When interstitial O in α-quartz silica (charge -1, spin 1/2, about C1 symmetry, nucleus: O with 2 Si at 1.59 to 1.62 Å, 4.45 Å from the atom with the most spin) is calculated with DFT-HSE06, the ¹⁷O principal hyperfine coupling constant (smallest in magnitude) is -6.04 MHz, the oxygen-17 hyperfine interaction tensor eigenvalue with the middle absolute value is -6.11 MHz, the ¹⁷O A-tensor eigenvalue of largest magnitude is -12.8 MHz and the core-polarization contribution to the ¹⁷O isotropic hyperfine coupling constant is 1.49 MHz.

We ran DFT-HSE06 on Y replacing Hf in baddeleyite-type hafnium oxide (charge +1, spin 1, about C1 symmetry, nucleus: O with 3 Hf at 2.09 to 2.25 Å and 1 O at 2.38 Å, 3.87 Å from the atom with the most spin) (remark: a lower, rearranged state exists) and found that its ¹⁷O principal hyperfine coupling constant (smallest in magnitude) is 11.4 MHz, its oxygen-17 hyperfine interaction tensor eigenvalue with the middle absolute value is 11.9 MHz, its ¹⁷O A-tensor eigenvalue of largest magnitude is -97.6 MHz and its core-polarization contribution to the ¹⁷O isotropic hyperfine coupling constant is 31.2 MHz.